At the r2SCAN level, Eu4N3Cl in R-3m (remark: the magnetic order is undecided) shows a net moment of 3.25 μB/atom.
According to r2SCAN, tetragonal KN3 in I4/mcm has a net moment of 0.00 μB/atom.
At the r²SCAN+rVV10 level, NaBiHf2O6 in R3 shows a net moment of 0.00 μB/atom.
At the r2SCAN level, Sc2Mn3Rh in P63/mmc shows a net moment of 0.41 μB/atom.
According to r2SCAN, Na2CuCoF6 in P21/c has a net moment of 0.20 μB/atom.
According to r2SCAN, Ni4Be3P in Im-3m has a net moment of 0.00 μB/atom.
At the r2SCAN level, CaNbF6 in Fm-3m shows a net moment of 0.00 μB/atom.
According to r²SCAN0, CsPF6 in R-3 has a net moment of 0.00 μB/atom.
At the r2SCAN level, Cr(SO4)(OH) in C2/c shows a net moment of 0.00 μB/atom.
At the r²SCAN+U+rVV10 level, CrTi2O6 in P42/mnm shows a net moment of 0.22 μB/atom.
According to HSEsol, Cs2HgPdI6 in I4/mmm has a net moment of 0.00 μB/atom.
According to r2SCAN, CePtGe in Pnma has a net moment of 0.00 μB/atom.
At the r2SCAN level, Hf9Re3PtSi in P63/mmc shows a net moment of 0.00 μB/atom.
At the PBE level, SrAu2 in P6/mmm shows a net moment of 0.00 μB/atom.
At the r2SCAN level, PbBi2CuO5 in P-1 shows a net moment of 0.00 μB/atom.
At the r²SCAN+U+rVV10 level, Ca3MnO2(OH)5 in P-1 shows a net moment of 0.00 μB/atom.
According to r2SCAN, Ca2SbF4 in P-3m1 has a net moment of 0.00 μB/atom.
According to r2SCAN, Tm6FeBi2 in P-62m (remark: 4f moments left out) has a net moment of 0.08 μB/atom.
According to r2SCAN, KIr4Zn2P2 in P4/mmm has a net moment of 0.00 μB/atom.
At the r²SCAN+rVV10 level, RbPbCl3 in P4/mbm shows a net moment of 0.00 μB/atom.
At the r2SCAN level, Ba3MnSe4 in I-43m shows a net moment of 0.00 μB/atom.
At the r²SCAN+rVV10 level, Tl2Au2ThTe4 in C2/m shows a net moment of 0.00 μB/atom.
According to r2SCAN, Sc2Hf2Os2Cu in I4mm has a net moment of 0.00 μB/atom.
At the HSEsol level, BaYAgTe3 in Cmcm shows a net moment of 0.00 μB/atom.